First-principles data

- AgCuOTe in P4/nmm, (100) surface, film 3.8 angstroms in thickness: SG4 surface energy per unit area 0.3 J/m^2
- CuMg2Ni in Fm-3m, (110) surface, film 6.5 angstroms in thickness: optPBE-vdW surface energy per unit area 1.2 J/m^2
- N3TaZr in Pnma, (100) surface, film 11.4 angstroms in thickness: r²SCAN surface energy per unit area 1.2 J/m^2
- In5NiY3 in P-62m, (10-10) surface, film 19.1 angstroms in thickness: HSEsol (remark: doubtful: it includes the strain energy of another functional's geometry) surface energy per unit area 1.1 J/m^2
- Ca6IrSr2 in Fm-3m, (111) surface, film 19.5 angstroms in thickness: SG4 (remark: doubtful: it includes the strain energy of another functional's geometry) surface energy per unit area 0.4 J/m^2
- Ga2Mg in I4/mmm, (110) surface, film 8.6 angstroms in thickness: GGA-PBEsol surface energy per unit area 0.6 J/m^2
- Al2CoHf in Cmcm, (001) surface, film 13.2 angstroms in thickness: GGA-PBEsol surface energy per unit area 2.2 J/m^2
- HfSiTa in P4/nmm, (100) surface, film 11.3 angstroms in thickness: HSE06 (remark: doubtful: it includes the strain energy of another functional's geometry) surface energy per unit area 2.7 J/m^2
- Ge2NbSi4W2 in I4mm, (110) surface, film 6.9 angstroms in thickness: BLYP (remark: doubtful: it includes the strain energy of another functional's geometry) surface energy per unit area 1.4 J/m^2
- MgLa2HfO6 in R-3, (11-20) surface, 8.6 Å film: SevenNet-l3i5 (machine-learned potential) (remark: doubtful: the cells may differ in a second way, such as a distortion that only some of them made, so their differences needn't come from the stated change) surface energy per unit area 1.0 J/m^2
- MgAu2Ga in P63/mmc, (10-10) surface, 7.6 Å film: GGA-PBEsol surface energy per unit area 1.3 J/m^2
- Mg3Rh4W in I4/mmm, (100) surface, film 6.5 angstroms in thickness: GGA-PBEsol surface energy per unit area 2.0 J/m^2